Relaxed structures from a DFT study of these cases:
- RuO4 adsorbed on a full inhibitor layer of isopropanol (bound by iPrOH → C3H7O* + ½ H2; 3.4 per nm²) on bare Cu(111)
- the reaction RuO4 → RuO3* + O* at a full inhibitor layer of isopropanol (bound by iPrOH → C3H7O* + ½ H2; 3.4 per nm²) on bare Cu(111)
- RuO4 adsorbed on a full inhibitor layer of isopropanol (bound by iPrOH → C3H7O* + ½ H2; 3.4 per nm²), less one molecule per cell, on bare Cu(111)
- the reaction RuO4 → RuO3* + O* at a full inhibitor layer of isopropanol (bound by iPrOH → C3H7O* + ½ H2; 3.4 per nm²), less one molecule per cell, on bare Cu(111)

They can include metastable forms and reference structures, such as a clean host or a free molecule. Learned potentials proposed many of the starting structures, and made any amorphous part.

A slab (C15Cu108H35O9Ru), relaxed in r2SCAN+rVV10 with the first 54 atoms held:
168
Lattice="13.0813 0 0 -6.5407 11.3288 0 0 0 22.5" pbc="T T F"
Cu 2.907 0 6
Cu 7.267 0 6
Cu 11.628 0 6
Cu 0.727 1.259 6
Cu 5.087 1.259 6
Cu 9.448 1.259 6
Cu -1.454 2.518 6
Cu 2.907 2.518 6
Cu 7.267 2.518 6
Cu 0.727 3.776 6
Cu 5.087 3.776 6
Cu 9.448 3.776 6
Cu -1.454 5.035 6
Cu 2.907 5.035 6
Cu 7.267 5.035 6
Cu -3.634 6.294 6
Cu 0.727 6.294 6
Cu 5.087 6.294 6
Cu -1.454 7.553 6
Cu 2.907 7.553 6
Cu 7.267 7.553 6
Cu -3.634 8.811 6
Cu 0.727 8.811 6
Cu 5.087 8.811 6
Cu -5.814 10.07 6
Cu -1.453 10.07 6
Cu 2.907 10.07 6
Cu 1.454 0 8.056
Cu 5.814 0 8.056
Cu 10.174 0 8.056
Cu -0.727 1.259 8.056
Cu 3.634 1.259 8.056
Cu 7.994 1.259 8.056
Cu 1.454 2.518 8.056
Cu 5.814 2.518 8.056
Cu 10.174 2.518 8.056
Cu -0.727 3.776 8.056
Cu 3.634 3.776 8.056
Cu 7.994 3.776 8.056
Cu -2.907 5.035 8.056
Cu 1.454 5.035 8.056
Cu 5.814 5.035 8.056
Cu -0.727 6.294 8.056
Cu 3.634 6.294 8.056
Cu 7.994 6.294 8.056
Cu -2.907 7.553 8.056
Cu 1.454 7.553 8.056
Cu 5.814 7.553 8.056
Cu -5.087 8.811 8.056
Cu -0.727 8.811 8.056
Cu 3.634 8.811 8.056
Cu -2.907 10.07 8.056
Cu 1.454 10.07 8.056
Cu 5.814 10.07 8.056
Cu 8.699 0.006 10.13
Cu 6.522 1.235 10.088
Cu 10.9 1.237 10.12
Cu 2.183 1.261 10.088
Cu -0.018 2.525 10.149
Cu 4.343 2.486 10.123
Cu 8.721 2.502 10.084
Cu 2.162 3.761 10.116
Cu 6.541 3.785 10.096
Cu 10.886 3.76 10.103
Cu -0.004 5.004 10.09
Cu 4.342 5.02 10.073
Cu 8.716 5.018 10.131
Cu -2.189 6.284 10.135
Cu 2.183 6.273 10.091
Cu 6.543 6.284 10.087
Cu -0.018 7.547 10.084
Cu 8.712 7.53 10.086
Cu 4.34 7.557 10.133
Cu -2.178 8.805 10.11
Cu 2.167 8.783 10.091
Cu 6.537 8.792 10.131
Cu -4.393 10.063 10.093
Cu -0.004 10.051 10.123
Cu 4.361 10.055 10.082
Cu -2.174 11.31 10.092
Cu 6.525 11.311 10.088
Cu 0.726 6.257 12.022
Cu 0.736 1.235 12.087
Cu 7.236 2.514 12.062
Cu 5.1 3.758 12.094
Cu 9.411 3.781 12.128
Cu -1.486 4.991 12.128
Cu 2.978 5.036 12.132
Cu 5.074 6.263 12.084
Cu 7.241 7.565 12.127
Cu -3.671 8.836 12.071
Cu 0.738 8.83 12.146
Cu 2.896 10.053 12.064
Cu -3.661 11.312 12.087
Cu 5.071 11.319 12.128
Cu 9.407 1.197 12.17
Cu 5.055 1.296 12.174
Cu 2.906 2.43 12.195
Cu -1.398 2.468 12.187
Cu 7.205 4.968 12.199
Cu -3.588 6.293 12.167
Cu 2.909 7.508 12.222
Cu -1.514 7.588 12.164
Cu 5.021 8.718 12.167
Cu -1.507 10.029 12.166
Cu -5.767 10.078 12.201
Cu 0.766 11.321 12.178
Cu 0.72 3.735 12.276
O 10.143 2.51 13.504
O 2.375 3.788 13.54
O 8.005 6.308 13.495
O 5.739 10.002 13.505
O -0.751 11.31 13.498
O -0.151 5.217 13.551
O 1.374 7.541 13.561
O -1.423 7.598 14.042
Ru 0.046 6.731 14.708
H 7.923 8.674 14.708
H 3.583 10.977 14.675
H 7.9 1.983 14.78
H 8.128 3.736 14.766
H -3.519 7.995 14.835
H 3.547 9.215 14.837
H 12.465 0.877 14.945
C 9.956 2.614 14.925
C 7.998 6.532 14.915
H 5.885 6.946 14.918
C 5.522 10.091 14.92
H -2.966 11.166 14.878
C -0.816 11.316 14.935
C 2.325 3.861 14.971
H -2.53 4.683 14.987
H 3.019 5.907 14.985
H 2.007 1.742 15.136
H 0.382 9.544 15.142
H -2.114 9.626 15.122
H 1.315 11.047 15.14
H 5.76 1.041 15.246
C 8.48 2.802 15.215
H 1.294 4.124 15.244
H 4.287 4.683 15.162
H 6.301 5.26 15.237
C -4.543 7.916 15.205
C 4.034 10.126 15.198
H -5.741 11.186 15.244
H 3.7 2.245 15.28
H -1.209 3.55 15.257
H 10.288 1.664 15.362
C 3.266 4.946 15.446
H 8.678 5.793 15.359
C 6.597 6.292 15.432
H 5.944 9.184 15.37
C -2.12 10.687 15.379
C 6.272 11.297 15.448
C 2.672 2.506 15.546
C 10.817 3.735 15.467
C 0.39 10.583 15.486
H 8.288 2.834 16.29
H -4.539 8.119 16.28
H 3.83 10.226 16.267
O 0.284 6.565 16.36
H 12.673 0.085 16.525
H 10.685 3.839 16.547
H 3.214 5.061 16.531
H 6.533 6.476 16.507
H -2.254 10.791 16.459
H 2.578 2.504 16.635
H 0.383 10.585 16.579

A slab (C15Cu108H35O9Ru), relaxed in r2SCAN+rVV10 with the first 54 atoms held:
168
Lattice="13.0813 0 0 -6.5407 11.3288 0 0 0 22.5" pbc="T T F"
Cu 2.907 0 6
Cu 7.267 0 6
Cu 11.628 0 6
Cu 0.727 1.259 6
Cu 5.087 1.259 6
Cu 9.448 1.259 6
Cu -1.454 2.518 6
Cu 2.907 2.518 6
Cu 7.267 2.518 6
Cu 0.727 3.776 6
Cu 5.087 3.776 6
Cu 9.448 3.776 6
Cu -1.454 5.035 6
Cu 2.907 5.035 6
Cu 7.267 5.035 6
Cu -3.634 6.294 6
Cu 0.727 6.294 6
Cu 5.087 6.294 6
Cu -1.454 7.553 6
Cu 2.907 7.553 6
Cu 7.267 7.553 6
Cu -3.634 8.811 6
Cu 0.727 8.811 6
Cu 5.087 8.811 6
Cu -5.814 10.07 6
Cu -1.453 10.07 6
Cu 2.907 10.07 6
Cu 1.454 0 8.056
Cu 5.814 0 8.056
Cu 10.174 0 8.056
Cu -0.727 1.259 8.056
Cu 3.634 1.259 8.056
Cu 7.994 1.259 8.056
Cu 1.454 2.518 8.056
Cu 5.814 2.518 8.056
Cu 10.174 2.518 8.056
Cu -0.727 3.776 8.056
Cu 3.634 3.776 8.056
Cu 7.994 3.776 8.056
Cu -2.907 5.035 8.056
Cu 1.454 5.035 8.056
Cu 5.814 5.035 8.056
Cu -0.727 6.294 8.056
Cu 3.634 6.294 8.056
Cu 7.994 6.294 8.056
Cu -2.907 7.553 8.056
Cu 1.454 7.553 8.056
Cu 5.814 7.553 8.056
Cu -5.087 8.811 8.056
Cu -0.727 8.811 8.056
Cu 3.634 8.811 8.056
Cu -2.907 10.07 8.056
Cu 1.454 10.07 8.056
Cu 5.814 10.07 8.056
Cu 8.704 0.006 10.131
Cu 6.523 1.235 10.09
Cu 10.899 1.238 10.119
Cu 2.187 1.268 10.098
Cu -0.02 2.511 10.12
Cu 4.354 2.493 10.139
Cu 8.722 2.504 10.081
Cu 2.176 3.77 10.146
Cu 6.518 3.782 10.132
Cu 10.891 3.764 10.109
Cu -0.013 5.01 10.06
Cu 4.341 5.004 10.104
Cu 8.72 5.016 10.126
Cu -2.194 6.282 10.145
Cu 2.201 6.264 10.089
Cu 6.545 6.28 10.076
Cu -0.014 7.547 10.065
Cu 8.714 7.526 10.081
Cu 4.349 7.566 10.118
Cu -2.177 8.805 10.109
Cu 2.157 8.783 10.109
Cu 6.538 8.795 10.13
Cu -4.394 10.06 10.092
Cu -0.008 10.054 10.112
Cu 4.354 10.056 10.084
Cu -2.179 11.317 10.088
Cu 6.525 11.305 10.083
Cu 0.728 6.266 11.977
Cu 5.101 6.288 12.043
Cu 0.729 1.24 12.082
Cu 7.251 2.502 12.061
Cu 9.42 3.784 12.126
Cu 7.253 7.572 12.115
Cu -3.65 8.816 12.074
Cu -1.534 10.034 12.15
Cu 2.883 10.039 12.085
Cu -3.664 11.31 12.089
Cu 5.066 11.322 12.117
Cu 9.413 1.194 12.175
Cu 5.067 1.262 12.161
Cu 2.847 2.423 12.21
Cu -1.408 2.469 12.174
Cu 0.703 3.725 12.173
Cu 5.128 3.765 12.204
Cu -1.491 5.025 12.159
Cu 2.92 5.05 12.229
Cu 7.228 4.969 12.177
Cu -3.589 6.302 12.185
Cu -1.505 7.568 12.181
Cu 2.927 7.575 12.2
Cu 0.725 8.807 12.159
Cu 5.045 8.756 12.179
Cu -5.745 10.072 12.19
Cu 0.778 11.307 12.171
O 10.154 2.52 13.51
O -0.056 4.99 13.519
O 7.954 6.292 13.501
O 5.814 10.07 13.511
O -0.718 11.257 13.495
O 3.653 3.64 13.553
O 2.247 6.421 13.611
O -0.151 7.717 13.581
H -0.631 1.105 14.745
H 7.987 3.485 14.72
Ru 0.653 6.367 14.661
H 5.931 7.549 14.694
H 8.009 1.718 14.807
H -4.737 8.564 14.823
H 3.688 10.987 14.775
C 9.952 2.639 14.928
H 1.359 3.595 14.89
H 10.262 4.768 14.923
H 5.746 5.803 14.862
C 7.79 6.484 14.912
C 5.713 10.291 14.924
C -0.733 11.22 14.933
H 3.657 0.051 14.964
H 0.897 0.244 14.961
C 3.505 3.872 14.966
H 1.349 10.675 15.036
H 3.446 4.96 15.098
H -3.383 7.462 15.119
H 3.828 9.25 15.078
H -2.262 9.722 15.062
C 8.463 2.628 15.209
H 5.638 3.632 15.218
C 6.315 6.666 15.215
H 0.232 9.308 15.173
C -0.151 0.273 15.272
H 5.978 0.92 15.265
H 2.28 2.147 15.325
H -1.361 3.835 15.254
C 4.254 10.226 15.326
H 10.408 1.756 15.393
C 10.647 3.882 15.441
H 8.148 5.572 15.407
C 8.648 7.654 15.353
H 6.258 9.478 15.419
C -2.097 10.751 15.394
C 2.221 3.232 15.454
C 0.392 10.35 15.453
H 4.668 2.239 15.724
C 4.709 3.328 15.705
H -0.191 0.468 16.346
H 8.259 2.677 16.282
O 0.62 6.356 16.333
H 6.137 6.784 16.287
H 8.557 7.827 16.428
H 4.126 10.402 16.397
H 2.059 3.454 16.512
H 10.48 4.004 16.514
H 0.449 10.419 16.542
H -2.177 10.784 16.483
H 4.721 3.689 16.736

A slab (C15Cu108H35O5), relaxed in r2SCAN+rVV10 with the first 54 atoms held:
163
Lattice="13.0813 0 0 -6.5407 11.3288 0 0 0 25" pbc="T T F"
Cu 2.907 0 6
Cu 7.267 0 6
Cu 11.628 0 6
Cu 0.727 1.259 6
Cu 5.087 1.259 6
Cu 9.448 1.259 6
Cu -1.454 2.518 6
Cu 2.907 2.518 6
Cu 7.267 2.518 6
Cu 0.727 3.776 6
Cu 5.087 3.776 6
Cu 9.448 3.776 6
Cu -1.454 5.035 6
Cu 2.907 5.035 6
Cu 7.267 5.035 6
Cu -3.634 6.294 6
Cu 0.727 6.294 6
Cu 5.087 6.294 6
Cu -1.454 7.553 6
Cu 2.907 7.553 6
Cu 7.267 7.553 6
Cu -3.634 8.811 6
Cu 0.727 8.811 6
Cu 5.087 8.811 6
Cu -5.814 10.07 6
Cu -1.453 10.07 6
Cu 2.907 10.07 6
Cu 1.454 0 8.056
Cu 5.814 0 8.056
Cu 10.174 0 8.056
Cu -0.727 1.259 8.056
Cu 3.634 1.259 8.056
Cu 7.994 1.259 8.056
Cu 1.454 2.518 8.056
Cu 5.814 2.518 8.056
Cu 10.174 2.518 8.056
Cu -0.727 3.776 8.056
Cu 3.634 3.776 8.056
Cu 7.994 3.776 8.056
Cu -2.907 5.035 8.056
Cu 1.454 5.035 8.056
Cu 5.814 5.035 8.056
Cu -0.727 6.294 8.056
Cu 3.634 6.294 8.056
Cu 7.994 6.294 8.056
Cu -2.907 7.553 8.056
Cu 1.454 7.553 8.056
Cu 5.814 7.553 8.056
Cu -5.087 8.811 8.056
Cu -0.727 8.811 8.056
Cu 3.634 8.811 8.056
Cu -2.907 10.07 8.056
Cu 1.454 10.07 8.056
Cu 5.814 10.07 8.056
Cu 8.706 0.009 10.137
Cu 6.526 1.235 10.096
Cu 10.901 1.247 10.132
Cu 2.189 1.263 10.103
Cu -0.023 2.506 10.106
Cu 4.357 2.492 10.142
Cu 8.722 2.507 10.088
Cu 2.19 3.76 10.098
Cu 6.519 3.785 10.134
Cu 10.892 3.762 10.097
Cu -0.003 5.026 10.075
Cu 4.346 5.012 10.09
Cu 8.716 5.02 10.133
Cu -2.21 6.281 10.108
Cu 2.178 6.265 10.103
Cu 6.535 6.283 10.091
Cu -0.008 7.54 10.072
Cu 8.707 7.528 10.089
Cu 4.354 7.565 10.106
Cu -2.175 8.809 10.1
Cu 2.168 8.802 10.068
Cu 6.531 8.798 10.141
Cu -4.389 10.053 10.101
Cu -0.009 10.059 10.102
Cu 4.358 10.063 10.093
Cu -2.173 11.314 10.097
Cu 6.53 11.31 10.089
Cu 11.611 0.007 12.123
Cu 0.732 1.26 12.094
Cu 7.247 2.505 12.068
Cu 0.705 3.789 12.094
Cu 9.439 3.79 12.123
Cu -1.422 5.052 12.105
Cu 0.707 6.29 12.13
Cu 5.046 6.298 12.066
Cu -1.435 7.529 12.122
Cu 2.867 7.546 12.129
Cu 7.249 7.566 12.126
Cu -3.622 8.804 12.087
Cu 0.729 8.753 12.099
Cu 2.869 10.023 12.09
Cu -3.653 11.31 12.094
Cu 9.407 1.187 12.182
Cu 5.059 1.261 12.168
Cu 2.845 2.444 12.203
Cu -1.373 2.526 12.192
Cu 5.113 3.771 12.195
Cu 7.221 4.973 12.183
Cu 2.848 5.096 12.152
Cu -3.549 6.3 12.196
Cu 5.012 8.74 12.198
Cu -1.489 9.975 12.165
Cu -5.739 10.071 12.194
Cu 0.766 11.29 12.18
O 10.169 2.514 13.505
O 3.558 3.805 13.499
O 7.981 6.288 13.507
O 5.808 10.066 13.509
O -0.749 11.258 13.512
H -0.524 1.072 14.764
H 8.034 3.437 14.778
H 1.316 4.341 14.803
H 10.288 4.827 14.8
H 5.911 7.389 14.75
H -4.787 8.558 14.835
H 3.728 11.06 14.801
C 10.049 2.69 14.92
C 3.44 4.005 14.912
H 5.858 5.635 14.941
C 7.844 6.453 14.921
H 0.058 9.097 14.877
C 5.724 10.27 14.922
C -0.766 11.085 14.933
H 3.633 0.04 14.991
H 0.965 0.147 14.985
H 8.148 1.686 14.993
H -1.284 3.943 15.048
H -2.39 9.681 14.962
H 1.274 10.379 14.987
H 1.775 2.661 15.14
H 3.659 5.066 15.103
H -3.38 7.522 15.105
H 3.796 9.316 15.075
H 5.464 3.329 15.225
C -0.083 0.217 15.289
C 8.581 2.642 15.299
C 10.74 3.978 15.324
C 6.372 6.542 15.269
C 0.285 10.067 15.333
C 4.265 10.269 15.336
H 6.026 0.729 15.376
H 10.565 1.847 15.399
H 4.225 2.086 15.447
C 2.02 3.707 15.35
H 8.265 5.558 15.398
C 8.647 7.662 15.358
H 6.231 9.425 15.405
C -2.158 10.669 15.37
C 4.462 3.137 15.618
H 6.222 6.661 16.346
H -0.126 0.404 16.366
H 8.442 2.765 16.376
H 1.895 3.89 16.42
H 10.663 4.146 16.402
H -4.517 7.826 16.436
H 0.315 9.944 16.419
H 4.156 10.434 16.411
H -2.233 10.628 16.46
H 4.462 3.325 16.694

A slab (C15Cu108H35O9Ru), relaxed in r2SCAN+rVV10 with the first 54 atoms held:
168
Lattice="13.0813 0 0 -6.5407 11.3288 0 0 0 22.5" pbc="T T F"
Cu 2.907 0 6
Cu 7.267 0 6
Cu 11.628 0 6
Cu 0.727 1.259 6
Cu 5.087 1.259 6
Cu 9.448 1.259 6
Cu -1.454 2.518 6
Cu 2.907 2.518 6
Cu 7.267 2.518 6
Cu 0.727 3.776 6
Cu 5.087 3.776 6
Cu 9.448 3.776 6
Cu -1.454 5.035 6
Cu 2.907 5.035 6
Cu 7.267 5.035 6
Cu -3.634 6.294 6
Cu 0.727 6.294 6
Cu 5.087 6.294 6
Cu -1.454 7.553 6
Cu 2.907 7.553 6
Cu 7.267 7.553 6
Cu -3.634 8.811 6
Cu 0.727 8.811 6
Cu 5.087 8.811 6
Cu -5.814 10.07 6
Cu -1.453 10.07 6
Cu 2.907 10.07 6
Cu 1.454 0 8.056
Cu 5.814 0 8.056
Cu 10.174 0 8.056
Cu -0.727 1.259 8.056
Cu 3.634 1.259 8.056
Cu 7.994 1.259 8.056
Cu 1.454 2.518 8.056
Cu 5.814 2.518 8.056
Cu 10.174 2.518 8.056
Cu -0.727 3.776 8.056
Cu 3.634 3.776 8.056
Cu 7.994 3.776 8.056
Cu -2.907 5.035 8.056
Cu 1.454 5.035 8.056
Cu 5.814 5.035 8.056
Cu -0.727 6.294 8.056
Cu 3.634 6.294 8.056
Cu 7.994 6.294 8.056
Cu -2.907 7.553 8.056
Cu 1.454 7.553 8.056
Cu 5.814 7.553 8.056
Cu -5.087 8.811 8.056
Cu -0.727 8.811 8.056
Cu 3.634 8.811 8.056
Cu -2.907 10.07 8.056
Cu 1.454 10.07 8.056
Cu 5.814 10.07 8.056
Cu 8.705 0.009 10.144
Cu 6.548 1.237 10.103
Cu 10.895 1.232 10.122
Cu 2.183 1.254 10.109
Cu -0.014 2.507 10.142
Cu 4.344 2.479 10.077
Cu 8.716 2.507 10.119
Cu 2.194 3.751 10.147
Cu 6.535 3.768 10.098
Cu 10.886 3.758 10.08
Cu 0.008 5.013 10.084
Cu 4.324 5.041 10.067
Cu -2.217 6.286 10.1
Cu 2.164 6.263 10.098
Cu 6.545 6.262 10.103
Cu 0.013 7.532 10.121
Cu 8.702 7.528 10.081
Cu 4.357 7.577 10.088
Cu -2.177 8.806 10.074
Cu 2.15 8.8 10.084
Cu 6.537 8.798 10.127
Cu -4.382 10.064 10.108
Cu -0.005 10.061 10.096
Cu 4.36 10.065 10.087
Cu -2.187 11.297 10.116
Cu 6.533 11.323 10.105
Cu 8.708 5.014 10.153
Cu 5.001 3.822 11.998
Cu 11.607 0 12.14
Cu 5.12 1.198 12.112
Cu -1.424 2.507 12.149
Cu 7.25 2.462 12.14
Cu 9.454 3.8 12.141
Cu -1.466 5.045 12.06
Cu 5.047 6.326 12.052
Cu -1.466 7.518 12.093
Cu 2.9 7.561 12.086
Cu 7.241 7.564 12.119
Cu -3.612 8.781 12.058
Cu -1.495 10.009 12.148
Cu 2.898 10.032 12.083
Cu 9.421 1.17 12.208
Cu 0.689 1.256 12.174
Cu 0.676 3.743 12.162
Cu 7.19 4.956 12.225
Cu 2.931 5.081 12.195
Cu -3.572 6.296 12.209
Cu 0.686 6.327 12.178
Cu 0.751 8.758 12.176
Cu 5.032 8.754 12.188
Cu -5.738 10.036 12.168
Cu -3.591 11.254 12.2
Cu 0.746 11.315 12.221
Cu 2.936 2.497 12.268
O 2.134 1.138 13.357
O 10.174 2.516 13.503
O 1.406 5.01 13.506
O 7.953 6.327 13.496
O -0.064 10.004 13.528
O 5.851 10.049 13.495
O 4.148 3.526 13.748
O 7.053 3.538 13.762
Ru 5.599 2.494 14.248
H -1.403 4.37 14.624
H 5.8 7.299 14.685
H 5.716 5.533 14.759
H -2.051 8.819 14.85
C 10.399 2.658 14.918
H 9.98 4.764 14.93
C 1.369 5.042 14.948
C 7.712 6.318 14.911
C 5.797 10.093 14.933
H -2.238 10.586 14.947
H 3.865 11.037 14.927
H -0.247 0.855 15.007
H 2.658 6.771 14.966
H 0.26 7.789 14.977
H 3.817 9.268 14.982
C -0.197 9.886 14.958
H 0.448 3.095 15.057
H -4.788 8.389 15.079
H 1.676 8.844 15.127
H 11.237 1.997 15.169
H 2.204 3.073 15.221
C -2.286 4.091 15.208
H 0.451 5.581 15.221
C 6.221 6.412 15.168
H -5.399 11.131 15.153
H 3.48 5.225 15.26
H 8.056 5.347 15.286
H 6.233 9.157 15.296
C -1.661 9.732 15.31
H 8.826 1.246 15.363
H -3.487 7.235 15.387
C 0.636 8.714 15.428
C 4.345 10.151 15.354
H 0.183 10.817 15.389
C -6.445 11.243 15.442
O 5.594 1.425 15.541
C 1.302 3.627 15.484
C 2.576 5.8 15.462
C 8.53 7.425 15.542
H 8.361 2.935 15.571
C 9.176 2.224 15.702
H 6.007 6.462 16.239
H -2.057 4.233 16.268
H -1.794 9.664 16.393
H 4.245 10.186 16.441
H 2.493 5.969 16.539
H 0.597 8.615 16.515
H -6.512 11.312 16.531
H 1.192 3.639 16.572
H 8.344 7.495 16.616
H 9.42 2.151 16.764

A slab (C15Cu108H35O5), relaxed in r2SCAN+rVV10 with the first 54 atoms held:
163
Lattice="13.0813 0 0 -6.5407 11.3288 0 0 0 25" pbc="T T F"
Cu 2.907 0 6
Cu 7.267 0 6
Cu 11.628 0 6
Cu 0.727 1.259 6
Cu 5.087 1.259 6
Cu 9.448 1.259 6
Cu -1.454 2.518 6
Cu 2.907 2.518 6
Cu 7.267 2.518 6
Cu 0.727 3.776 6
Cu 5.087 3.776 6
Cu 9.448 3.776 6
Cu -1.454 5.035 6
Cu 2.907 5.035 6
Cu 7.267 5.035 6
Cu -3.634 6.294 6
Cu 0.727 6.294 6
Cu 5.087 6.294 6
Cu -1.454 7.553 6
Cu 2.907 7.553 6
Cu 7.267 7.553 6
Cu -3.634 8.811 6
Cu 0.727 8.811 6
Cu 5.087 8.811 6
Cu -5.814 10.07 6
Cu -1.453 10.07 6
Cu 2.907 10.07 6
Cu 1.454 0 8.056
Cu 5.814 0 8.056
Cu 10.174 0 8.056
Cu -0.727 1.259 8.056
Cu 3.634 1.259 8.056
Cu 7.994 1.259 8.056
Cu 1.454 2.518 8.056
Cu 5.814 2.518 8.056
Cu 10.174 2.518 8.056
Cu -0.727 3.776 8.056
Cu 3.634 3.776 8.056
Cu 7.994 3.776 8.056
Cu -2.907 5.035 8.056
Cu 1.454 5.035 8.056
Cu 5.814 5.035 8.056
Cu -0.727 6.294 8.056
Cu 3.634 6.294 8.056
Cu 7.994 6.294 8.056
Cu -2.907 7.553 8.056
Cu 1.454 7.553 8.056
Cu 5.814 7.553 8.056
Cu -5.087 8.811 8.056
Cu -0.727 8.811 8.056
Cu 3.634 8.811 8.056
Cu -2.907 10.07 8.056
Cu 1.454 10.07 8.056
Cu 5.814 10.07 8.056
Cu 8.721 0.003 10.107
Cu 6.528 1.243 10.074
Cu 10.89 1.24 10.134
Cu 2.173 1.25 10.07
Cu -0.02 2.523 10.138
Cu 4.351 2.502 10.073
Cu 8.715 2.505 10.098
Cu 2.174 3.766 10.105
Cu 6.543 3.781 10.107
Cu 10.886 3.757 10.084
Cu 0.006 5.022 10.095
Cu 4.339 5.016 10.103
Cu 8.714 5.02 10.132
Cu -2.199 6.306 10.134
Cu 2.17 6.266 10.097
Cu 6.546 6.283 10.09
Cu 0.001 7.531 10.135
Cu 8.711 7.54 10.089
Cu 4.369 7.557 10.102
Cu -2.172 8.801 10.096
Cu 2.152 8.793 10.099
Cu 6.534 8.801 10.14
Cu -0.014 10.043 10.097
Cu -4.389 10.068 10.105
Cu 4.36 10.058 10.091
Cu -2.174 11.3 10.106
Cu 6.525 11.315 10.092
Cu 2.906 0.013 12.122
Cu 7.241 0.008 12.098
Cu 11.61 0.006 12.127
Cu 0.759 1.253 12.095
Cu 5.073 1.258 12.131
Cu 2.93 2.471 12.107
Cu 7.209 2.481 12.102
Cu 5.067 3.731 12.126
Cu 9.417 3.78 12.12
Cu -1.463 5.03 12.065
Cu 5.06 6.263 12.086
Cu 2.906 7.545 12.094
Cu 7.246 7.564 12.126
Cu -3.641 8.832 12.067
Cu 2.875 10.049 12.093
Cu 9.375 1.173 12.198
Cu -1.401 2.504 12.186
Cu 0.712 3.708 12.179
Cu 7.19 4.944 12.188
Cu 2.978 5.003 12.174
Cu -3.587 6.292 12.184
Cu 0.716 6.308 12.154
Cu -1.485 7.509 12.19
Cu 5.025 8.729 12.192
Cu 0.785 8.814 12.189
Cu -5.739 10.084 12.195
Cu -1.494 10.13 12.171
O 10.138 2.508 13.506
O 1.472 5.015 13.509
O 7.955 6.267 13.501
O -0.741 8.84 13.519
O 5.795 10.047 13.506
H -0.581 1.013 14.805
H 8.017 3.45 14.799
H 10.258 4.847 14.767
H 5.845 7.213 14.813
H -4.922 8.557 14.815
H 3.691 11.009 14.812
C 10.038 2.709 14.918
C 1.559 4.985 14.938
C 7.851 6.427 14.918
C -0.749 8.939 14.95
C 5.691 10.215 14.922
H 0.922 0.114 15.032
H 0.755 2.982 15.04
H 2.52 3.064 15.012
H -1.302 3.976 14.964
H 3.682 5.253 15.04
H 5.939 5.46 15.015
H 2.782 6.769 14.95
H -3.444 7.613 15.027
H 3.764 9.256 15.021
H -2.676 9.92 14.963
H -1.293 11.019 15.025
H 8.134 1.708 15.062
H 1.318 8.352 15.091
H 1.057 10.1 15.052
C 12.95 0.159 15.324
C 8.578 2.671 15.328
C 10.734 4.007 15.284
H 0.648 5.465 15.325
C 6.39 6.408 15.318
C 8.588 7.688 15.325
H -1.125 7.98 15.335
C 4.228 10.2 15.32
H 10.563 1.876 15.404
C 1.617 3.543 15.406
H 8.349 5.566 15.382
C 2.78 5.766 15.385
C 0.668 9.155 15.444
H 6.193 9.359 15.391
C -1.677 10.059 15.383
H 12.889 0.329 16.402
H 8.466 2.825 16.405
H -2.381 4.187 16.362
H 6.272 6.523 16.399
H 8.54 7.85 16.404
H 4.109 10.323 16.4
H 1.638 3.487 16.498
H 2.816 5.852 16.474
H 0.704 9.185 16.536
H -1.756 10.096 16.472
